Simulation summary

Task: estimate the PBEsol+SOC result for rhombohedral AgHoO2 (R-3m) (remark: not the ground state).
Answer: largest spin moment on one atom 3.688 μB and largest orbital moment on one atom, in size 3.165 μB

Task: estimate the HSE06 result for monoclinic PbSn4S5 (C2/m) (at the lattice parameters of PbSn4Se5).
Answer: computed smallest direct gap 0.386 eV

Task: estimate the HSE06 result for monoclinic LiCdInTe2Se (Cm).
Answer: volume 31 Å³ per atom

Q: What does PBEsol give for orthorhombic Ba3BiAs4 (Immm)?
A: The volume is 33 Å³ per atom.

Q: What does r2SCAN give for palmierite-type Ba3Nb2O8 ((0001) in-plane biaxial strain of +1%, no out-of-plane cell relaxation)?
A: The electron effective mass is 0.45 electron masses.

Task: estimate the optPBE-vdW result for tetragonal PbZn4Se5 (I4/mmm).
Answer: formation energy -0.4 eV per atom

Task: estimate the HSE06 result for La2TbAg (Imm2) (remark: not the ground state).
Answer: computed band gap 0.0 eV

Task: estimate the HSE06 result for monoclinic IrNiCu2Ag3 (Cm).
Answer: density of states within about 0.2 eV of the Fermi level 0.383 states/eV per atom

Q: What does MACE-MPA-0+D3(BJ) (machine-learned potential) give for triclinic Ge4RuP4 (P1) (-2.25% uniaxial strain parallel to [100])?
A: The energy relative to the unstrained cell is 2.552 meV/atom and the uniaxial stress, positive in tension is -1.984 GPa.

Task: estimate the M06-SX result for monoclinic NaSeO2F (P21/m).
Answer: computed smallest direct gap 6.323 eV

Q: What does TPSS give for trigonal NiCuAl4 (P3m1) (under biaxial strain of -3% in the (10-10) plane)?
A: The density of states within about 0.2 eV of the Fermi level is 0.332 states/eV per atom.

Task: estimate the r2SCAN+SOC result for tetragonal ZrNi2Si2 (I4/mmm) (under biaxial strain of -2% in the (100) plane).
Answer: density of states within about 0.2 eV of the Fermi level 0.509 states/eV per atom

Task: estimate the HSE06 result for TlVF8 (Amm2) (+2% uniaxial strain along [001]).
Answer: computed smallest direct gap 4.171 eV, energy relative to the unstrained cell 0.365 meV/atom and uniaxial stress, positive in tension 0.598 GPa

Q: What does PET-OMat-S (machine-learned potential) give for tetragonal HfTa2Ge2 (P4/mbm) (+1% uniaxial strain parallel to [110])?
A: The energy relative to the unstrained cell is 1.105 meV/atom and the uniaxial stress, positive in tension is 2.085 GPa.

Q: What does MACE-MPA-0 (machine-learned potential) give for B20 PtAl (+0.5% uniaxial strain parallel to [110])?
A: The volume is 15 Å³ per atom.

Q: What does PBEsol give for tetragonal Cd4SSe2Te (I-42m) (remark: doubtful)?
A: The static dielectric constant is 12.